First-principles data

At the rev-vdW-DF2//r²SCAN+rVV10 level, AlMe2Cl adsorbed on α-quartz SiO2(10-10) with 7.6 vicinal silanols per nm² (molecularly adsorbed at 0.76 per nm²) (remark: the same calculation in r2SCAN+rVV10 missed its lab check; counts from the monomer, though the vapour can be largely dimers) shows an adsorption energy (negative if bound) of -1.23 eV.